Simulation summary

Within r2SCAN, a Ga atom (bonded to 4 O; 2.69 Å from the defect) at an O vacancy (charge 0; the missing O was bonded to 3 Ga; nearest metals Ga at 1.4 Å, Ga at 1.9 Å, Ga at 2.7 Å, Zn at 3.2 Å and Ga at 3.5 Å) in a-GaZnO (Ga:Zn = 2:1) (remark: such values missed their lab check; a learned potential made the glass) is found to have a ⁷¹Ga NMR quadrupolar coupling parameter C_Q of 42.9 MHz and a η (EFG) of 0.35.
Within r2SCAN, a Ga atom (bonded to 6 O at 1.93 to 2.04 Å) in a-InGaO (In:Ga = 1:5) (defect-free, quenched sample 7) (remark: such values missed their lab check; a learned potential made the glass) is found to have a ⁷¹Ga NMR quadrupolar coupling parameter C_Q of -4.0 MHz and a η (EFG) of 0.76.
A Ga atom (bonded to 5 O at 1.88 to 1.98 Å) in a-GaZnO (Ga:Zn = 5:1) (defect-free, quenched sample 3) was studied in r2SCAN (remark: such values missed their lab check; a learned potential made the glass), where its ⁷¹Ga NMR quadrupolar coupling parameter C_Q equals 24.6 MHz and its η (EFG) equals 0.51.
A Ga atom (bonded to 5 O; 3.47 Å from the defect) at an O vacancy holding two H (charge 0; as two H on metals; the missing O was bonded to 1 In, 1 Ga and 1 Zn; nearest metals Ga at 1.7 Å, Zn at 2.1 Å, In at 2.3 Å, Ga at 3.3 Å and Ga at 3.7 Å) in amorphous In-Ga-Zn-O (In:Ga:Zn = 1:4:1) was studied in r2SCAN (remark: such values missed their lab check; a learned potential made the glass), where its ⁷¹Ga NMR quadrupolar coupling parameter C_Q equals 23.5 MHz and its η (EFG) equals 0.20.